Calculated properties

β-Si3N4(0001) (NH2: 6.0 nm⁻², NH: 6.0 nm⁻²), band of the N-H stretch of weakly hydrogen-bonded NH2 bonded to Si (one mode per cell) at the reacting site after the step N-H* + HfI4 → N-HfI3* + HI, cell covering 1.5 square nanometres | rev-vdW-DF2 (remark: the product may have lower forms) | mean length of the stretching bonds 1.027 Å
amorphous InGaZnO_x (In/Ga/Zn molar ratio 3/1/1), O atom (bonded to 1 In and 2 Ga; 3.76 Å from the defect) at an O vacancy (charge +2; the missing O was bonded to 4 In; nearest metals In at 2.2 Å, In at 2.5 Å, In at 2.6 Å, In at 2.7 Å and In at 3.1 Å) | HSE06 on r²SCAN geometries (remark: such values missed their lab check; a learned potential made the glass) | quadrupole coupling C_Q of ¹⁷O 5.27 MHz
monoclinic zirconium oxide in P2_1/c, no. 14, Nb dopant on a Zr site adjacent to a Hf dopant on a Zr site (Nb_Zr–Hf_Zr), charge -1, spin 1, about C1 symmetry, nucleus: Zr with 7 O at 2.07 to 2.26 Å, 3.43 Å from the atom with the most spin | r²SCAN on HSE06 geometries | net spin on the atom (in its Voronoi cell) 0.013 electrons
the aqueous conversion of [As(H2PO4)2(OH)4]⁻ (octahedral, singlet, ligand bound by 2 phosphoryl O, protonated at phosphoryl O ×4) to [As(HPO4)(H2PO4)(OH)3]⁻ (trigonal bipyramidal, singlet, ligand bound by 2 phosphoryl O, protonated at phosphoryl O ×3), balanced by liquid water; ligand, in any protonation state: phosphate | r²SCAN-D4/SMD//B3LYP-D4 with no outer waters (remark: not checked against measurements) | standard Gibbs energy change at 25 °C 21.8 kJ/mol